DFT results

We ran DFT (PBEsol) on magnesium incorporated on the nickel sublattice at the Σ5 (310) symmetric tilt grain boundary about [001] in CsCl-type NiAl (1.29 solute atoms/nm²) (remark: not checked against measurements) and found that its E_seg at the most stable site vs. the same site type in bulk NiAl (negative if bound) is -1.16 eV.